First-principles data

When LuMnSi (Pnma) is calculated with r2SCAN+rVV10, the spin polarisation of the current is 0.00 %, the root-mean-square Fermi velocity is 2.13 10⁵ m/s, the lowest plasma frequency of any direction is 1.90 eV, the resistivity times mean free path is 25.1 10⁻¹⁶ Ω m², the resistivity times mean free path, along the best axis is 18.5 10⁻¹⁶ Ω m² and the resistivity times mean free path, along the worst axis is 30.5 10⁻¹⁶ Ω m².